With HSE06 on r2SCAN geometries, we obtain for an O atom (neighbours In at 2.03 Å (which has 5 O), In at 2.04 Å (5 O), In at 2.36 Å (6 O); 3.99 Å from the defect) at an O vacancy (charge 0; the missing O was bonded to 1 In, 1 Ga and 2 Zn; nearest metals In at 1.6 Å, Zn at 1.8 Å, Ga at 2.3 Å, Zn at 2.8 Å and Ga at 3.4 Å) in InGaZnO4 (amorphous, quench rate = 270 K/ps) (remark: such values missed their lab check; a learned potential made the glass) an electric quadrupole coupling constant C_Q of the O-17 nucleus of 4.15 MHz and an asymmetry parameter η of the electric field gradient tensor of 0.41.